Simulation summary

## NiZrN2 (nickel zirconium nitride) (P3m1)
r2SCAN meta-GGA results
net magnetization: 0.01 Bohr magnetons per atom

## Pt2CoGa intermetallic (I4/mmm)
r2SCAN meta-GGA results
net magnetization: 0.55 Bohr magnetons per atom

## GaHfF7 (gallium hafnium fluoride) (Fddd)
r2SCAN+rVV10 results
net magnetization: 0.00 Bohr magnetons per atom

## Mn6Fe intermetallic (R-3)
r2SCAN meta-GGA results
net magnetization: 0.00 Bohr magnetons per atom

## CaCN2 (R-3m)
r2SCAN meta-GGA results
net magnetization: 0.00 Bohr magnetons per atom

## LaBiO2 (lanthanum bismuth oxide) (C2/m)
r2SCAN+rVV10 results
net magnetization: 0.00 Bohr magnetons per atom

## Ag2CrSi (silver chromium silicide) (P4/nmm)
r2SCAN meta-GGA results
net magnetization: 0.00 Bohr magnetons per atom

## ZrMoN2 (zirconium molybdenum nitride) (Pnma)
r2SCAN meta-GGA results
net magnetization: 0.00 Bohr magnetons per atom

## HfMoO5 (hafnium molybdenum oxide) (P4/n)
r2SCAN+rVV10 results
net magnetization: 0.00 Bohr magnetons per atom

## Fe3TaSe5 (P-1)
r2SCAN+rVV10 results
net magnetization: 0.00 Bohr magnetons per atom

## TiNbVIn intermetallic (F-43m)
r2SCAN meta-GGA results
net magnetization: 0.25 Bohr magnetons per atom

## NaZnAs (Pnma)
r2SCAN meta-GGA results
net magnetization: 0.00 Bohr magnetons per atom

## ZrTaCo2 intermetallic (Pmmn)
DFT (PBEsol) results
net magnetization: 0.00 Bohr magnetons per atom

## Sc3Fe2Ge3 (scandium iron germanide) (Cmcm)
r2SCAN meta-GGA results
net magnetization: 0.00 Bohr magnetons per atom

## Cu2O (Pn-3m)
r2SCAN meta-GGA results
net magnetization: 0.00 Bohr magnetons per atom

## A7 Sb
r2SCAN+D4 results
net magnetization: 0.00 Bohr magnetons per atom

## Au2SnO4 (gold tin oxide) (I-4m2)
r2SCAN+rVV10 results
net magnetization: 0.00 Bohr magnetons per atom

## VO2F (C2)
r2SCAN meta-GGA results
net magnetization: 0.00 Bohr magnetons per atom

## MnFe2Zn intermetallic (P4/mmm)
r2SCAN meta-GGA results
net magnetization: 2.21 Bohr magnetons per atom

## Ni2AlO4 (nickel aluminum oxide) (Fd-3m)
r2SCAN+U results
net magnetization: 0.43 Bohr magnetons per atom

## LaRhB (P213)
r2SCAN meta-GGA results
net magnetization: 0.00 Bohr magnetons per atom

## PtHfIrO6 (Pm)
r2SCAN meta-GGA results
remark: the magnetic order is undecided
net magnetization: 0.02 Bohr magnetons per atom

## cubic perovskite LaCuO3
r2SCAN+U results
net magnetization: 0.00 Bohr magnetons per atom

## YWN3 (yttrium tungsten nitride) (Cc)
r2SCAN meta-GGA results
net magnetization: 0.00 Bohr magnetons per atom